{"compound": "I3 In1", "system": "2D form", "method": "rSCAN", "valence band maximum below the vacuum level [eV]": 6.73}
{"compound": "P2 Ru3 W3", "space_group": "Pm, no. 6", "method": "PET-OMat-S (machine-learned potential)", "wavenumber of the lowest-lying optical phonon at the Brillouin zone centre (negative if imaginary) [cm⁻¹]": 82.87}
{"compound": "Hf3Si5C4Ge4", "space_group": "Pm", "method": "PET-OMAD-S (machine-learned potential)", "heat of formation [eV per atom]": -0.05}
{"compound": "Pb2CaI6", "space_group": "P3m1", "method": "PBE+D3(BJ)", "heat of formation [eV per atom]": -1.28}
{"compound": "C1 O4 Si1", "space_group": "F-43m, no. 216", "method": "GGA-PBE", "remark": "doubtful", "mh* (harmonic average over directions) [m₀]": 1.435}
{"compound": "GeSi4C5", "space_group": "P3m1", "system": "on the lattice of SnSi4C5", "method": "HSE06@PBE", "computed bandgap [eV]": 2.50}
{"compound": "Co1 Mo3", "space_group": "Cmmm, no. 65", "method": "SevenNet-l3i5 (machine-learned potential)", "bulk modulus K [GPa]": 256}
{"compound": "Eu4 Lu1 Mg24", "space_group": "I-43m, no. 217", "method": "PBE+U", "largest single-site spin moment (m_max) [μ_B]": 6.790}
{"compound": "ordered ZnS0.5Se0.5", "space_group": "Ima2, no. 46", "method": "GGA-PBEsol", "relative energy E_rel (reference: R3m ordering) [meV per atom]": -1.317}
{"compound": "LiNiO6Cl", "space_group": "P312", "system": "+1% biaxial strain in the (11-20) plane", "method": "PET-MAD-S 1.6 (machine-learned potential)", "mean atomic volume [Å3/atom]": 9.6}
{"compound": "HgZnSSe", "space_group": "P3m1", "method": "Stillinger-Weber (force field)", "remark": "without LO-TO splitting", "highest-frequency Γ mode without LO–TO splitting [cm⁻¹]": 425}
{"compound": "Mg3 Pb3 S8 Zn2", "space_group": "C2/m, no. 12", "method": "GGA-PBEsol", "remark": "doubtful: the cell isn't fully relaxed", "mh* (harmonic average over directions) [m₀]": 0.372}
{"compound": "ordered PdNi3Ge0.5Si1.5", "space_group": "Pm, no. 6", "method": "AM05", "remark": "doubtful: it includes the strain energy of another functional's geometry", "heat of formation [eV per atom]": -0.57}
{"compound": "Ag3 Al1", "space_group": "Fm-3m, no. 225", "method": "LAK", "mean atomic volume [Å3/atom]": 18.2}
{"compound": "wurtzite AlN", "method": "GGA-PBE", "static k value": 8.7, "lab value": "static permittivity 9.1 (zero frequency)"}
{"compound": "Co3 Pb2 S2", "space_group": "R-3m, no. 166", "method": "AM05", "heat of formation [eV per atom]": -0.17}
{"compound": "ordered Mg0.5Zn0.5O", "space_group": "P4/mmm, no. 123", "system": "-2.4% strain along [110], no Poisson relaxation", "method": "GGA-PBE", "static k value": 16.4}
{"compound": "As1 Mg2 Rb1 Se1", "space_group": "I-4m2, no. 119", "system": "(001)-plane biaxial strain: -1.5%", "method": "r²SCAN", "mean atomic volume [Å3/atom]": 31.3}
{"compound": "ordered W0.5Mo0.5N", "space_group": "P3m1, no. 156", "system": "(0001) in-plane biaxial strain of +3%, no out-of-plane cell relaxation", "method": "r²SCAN", "remark": "doubtful", "elastic strain energy [meV per atom]": 46.09}
{"compound": "C2 Nb1 Zr1", "space_group": "Pmmn, no. 59", "method": "TPSS", "density of states N(E) averaged over approximately EF ± 0.2 eV [states/eV per atom]": 0.321}
{"compound": "C1 Si1", "space_group": "P63mc, no. 186", "system": "(0001)-plane biaxial strain: +0.8%", "method": "GGA-PBE", "out-of-plane strain normal to (0001) [%]": -0.149}
{"compound": "La4 Ni6 Rh1 Sb6", "space_group": "Im-3m, no. 229", "method": "GGA-PBE", "computed E_CBM − E_VBM over the mesh k-points only (may exceed the true Eg, taken as 0 if below 0.1 eV) [eV]": 0.00}
{"compound": "TiGe", "space_group": "F-43m", "method": "RPBE", "mean atomic volume [Å3/atom]": 26.2}
{"compound": "Ag1 Au1 Br1 I1", "space_group": "P3m1, no. 156", "method": "PET-MAD-S 1.6+D3(BJ) (machine-learned potential)", "heat of formation [eV per atom]": -0.25}